Simulation summary

scalar-relativistic LDA run on an isolated pair of neutral Nb and Cs atoms, lowest electronic state found, head-on collision, by centre-of-mass energy (remark: not checked against measurements) finished: distance of closest approach (at 1 eV) = 2.172 Å, distance of closest approach (at 3 eV) = 2.029 Å, distance of closest approach (at 10 eV) = 1.805 Å, distance of closest approach (at 30 eV) = 1.555 Å, distance of closest approach (at 100 eV) = 1.255 Å, distance of closest approach (at 300 eV) = 0.975 Å